LAK on r2SCAN geometries run on 0.781 at.% In-substituted Ge (Fd-3m, impurity density 3.4×10²⁰ cm⁻³), neutral dopants on a regular lattice, r2SCAN cell of the dopant-free crystal, SOC off, L valley used for the CBM (remark: not checked against measurements) finished: shift on doping of the lowest level into which the conduction band edge splits = 0.016 eV, spectral weight of the lowest level into which the conduction band edge splits = 85 %, shift on doping of the second-lowest level into which the conduction band edge splits = 0.105 eV, spectral weight of the second-lowest level into which the conduction band edge splits = 12 %
RPBE//rev-vdW-DF2 run on H loss from cyclo[C(CC)CHCH(O)CHCHCH]* to the surface, giving cyclo[C(CC)CCH(O)CHCHCH]* + H*, on Mo(111) finished: activation barrier from the adsorbed reactant = 0.69 eV
a collision-limit estimate on r2SCAN-D4//PBE0-D3(BJ) run on gas-phase reaction TiMe(OMe)3 → TiMe(OMe)2 + OMe (remark: not checked against measurements) finished: log10 of an upper bound on the high-pressure rate constant in s⁻¹ (200 °C) = -26.7, log10 of an upper bound on the high-pressure rate constant in s⁻¹ (300 °C) = -18.5, log10 of an upper bound on the high-pressure rate constant in s⁻¹ (400 °C) = -12.7
B2GP-PLYP-D3(BJ)//ωB97X-D3(BJ) run on gas-phase dissociative electron attachment e⁻ + HfF(NMe2)3 → HfF(NMe2)2⁻ + NMe2 (remark: not checked against measurements) finished: thermochemical threshold energy at 0 K = 3.77 eV
hybrid DFT (HSE06) run on interstitial H near the Si(001)/Si3N4 interface, 7.2 Å into the Si from interface 1, bonded to 2 Si at charge +1, bonded to 1 Si at charge -1, Fermi level at the VBM of Si, against H2 molecules (remark: one site in one model; not checked against measurements) finished: formation energy (charge +1) = 0.77 eV, formation energy (charge 0) = 1.71 eV, formation energy (charge -1) = 2.38 eV
RPBE//r2SCAN+rVV10 run on β-Si3N4(0001) terminated with 6.0 NH2 and 6.0 NH groups per nm², reaction N-H* + HfI4 → N-HfI3* + HI (first ligand exchange), 1.50 nm² surface cell (remark: not checked against measurements) finished: reaction energy (from the separated reactants to the separated products) = 0.90 eV, reaction energy (from the separated reactants to the separated products, at the best site found) = 0.49 eV, reaction energy (from the separated reactants to the adsorbed products, before desorption) = 0.95 eV, desorption energy of the gaseous product = -0.06 eV
r2SCAN+rVV10 run on vitreous SiO2, reaction Si-O + NH3 → Si-NH2 + H-O of one molecule with one Si-O bond, in the final state of the reaction at Si in 4-fold O coordination, cleaving a typical 1.63 Å bond to O that linked 2 Si at an angle of 126° (remark: a learned potential made the glass) finished: Bader charge of the attacked Si = 3.23 e, Bader charge of the leaving O = -1.50 e, Bader charge of the molecule's N = -1.64 e, Bader charge of the transferred H = 0.65 e
B3LYP-D4/C-PCM run on fourth intermediate in the aqueous oxidation of the Ge-Sn bond of GeF3-SnH3 (a cluster model of GeSn) by peracetic acid, 3 further explicit waters, etchant at 1 mol/L, multistep oxidation; at this point: with the bond broken and nothing in its place finished: Ge-Sn distance (bond to the leaving group) = 5.615 Å
HSE06 on r2SCAN geometries run on amorphous InGaZnO4 (cooled at 270 K/ps), O atom (bonded to 1 In, 1 Ga and 1 Zn; to 2 In, 1 Ga and 1 Zn without the defect; 3.40 Å from the defect) at interstitial H (charge -1; as H on metal; nearest metals In at 1.9 Å, In at 1.9 Å, Zn at 2.9 Å, Ga at 3.1 Å and Zn at 3.7 Å) (remark: such values missed their lab check; a learned potential made the glass; usually not the lowest form at this charge) finished: quadrupole coupling C_Q of ¹⁷O = 2.75 MHz
r2SCAN ΔSCF run on amorphous In-Ga-Zn oxide (In:Ga:Zn = 1:2:1), Zn atom (neighbours O at 1.90 and 1.90 Å; H at 1.61 Å; nearest metal Zn at 2.89 Å; 1.61 Å from the defect) at an O vacancy holding two H (charge 0; as two H on metals; the missing O was bonded to 1 Ga and 3 Zn; nearest metals Zn at 1.7 Å, Zn at 1.9 Å, Zn at 1.9 Å, Ga at 2.4 Å and In at 3.5 Å) (remark: not checked against measurements; a learned potential made the glass; includes a lasting rearrangement of the glass) finished: core-level Zn 2p binding-energy shift (relative to its element's mean in the defect-free film) = 0.45 eV
r2SCAN+rVV10 run on a-Al2O3 with a surface OH coverage of 7.2 per nm², tricarbonyl(trimethylenemethane)ruthenium adsorbed on a full inhibitor layer of ethanol (bound by EtOH + OH* → C2H5O* + H2O; 5.4 per nm²), 1.11 nm² supercell (remark: one patch of a glass that a learned potential made; the slab has a lower form) finished: shortest distance from the molecule's O to an inhibitor's H = 2.47 Å, height of the precursor's Ru above the undisturbed layer's top heavy atom = 1.3 Å, net Bader charge of the adsorbed molecule = -0.02 e
transition-state theory on r2SCAN on r2SCAN+rVV10 geometries run on OSG (SiCOH) with one methyl group per three Si atoms (modeled as Si30C10O55H30), one H2O molecule (remark: not checked against measurements; the glass is a bond-switching model; may hold only below about 10^4 Pa; uncertain by an order of magnitude or more; a real film may be far more permeable; in some cells one of the path's saddles is unconfirmed, so the barrier may be too low, or a lower path may be missing) finished: log10 of the permeability in mol/(m s Pa) (dilute gas, 25 °C, median over 5 cells) = -18.6
ωB97X-D3(BJ) run on gas-phase protolysis Mo(CH2CHCH2)Cp(CO)2 + HI → Mo(CH2CHCH2)I(CO)2 + CpH finished: Mo-C distance (reacting bond in the first reactant) = 2.29 Å, Mo-C Mayer bond order (reacting bond in the first reactant) = 1.94, Hirshfeld charge on the Mo in the first reactant = 0.38 e, H-I distance (reacting bond in the second reactant) = 1.61 Å, H-I Mayer bond order (reacting bond in the second reactant) = 0.99
RPBE-D3//r2SCAN+rVV10 run on atomic Cl adsorbed on Si0.5Ge0.5(100)-(2×1), with one Cl on each dimer atom, coverage 0.82 per nm² (remark: not checked against measurements; distant slab atoms move, so it may depend on the cell's size; one random arrangement of the alloy; a bond of the surface opens) finished: adsorption energy (negative if bound) = -1.63 eV, adsorption energy (against half a free Cl2 molecule) = -0.34 eV
detailed balance with unit sticking on RPBE//rev-vdW-DF2 run on surface-bound HCN on silicon-terminated Mo5Si3(110) (remark: the same calculation in rev-vdW-DF2 missed its lab check on binding energies) finished: log10 of the desorption rate constant in s⁻¹ (200 °C) = 8.2, log10 of the desorption rate constant in s⁻¹ (300 °C) = 9.7, log10 of the desorption rate constant in s⁻¹ (400 °C) = 10.7
a collision-limit estimate on PBE0-D3(BJ) with Lindemann falloff run on the gas-phase reaction PtF3 → PtF2 + F (remark: not checked against measurements; spin-orbit coupling is treated only roughly) finished: log10 of an upper bound on the rate constant in s⁻¹ (300 °C, in 100 Pa of N2) = -7.6